Computed values

With r2SCAN+rVV10, we obtain for orthorhombic MnNiF₈ (space group No. 18) a volume of 10.8 A^3/atom.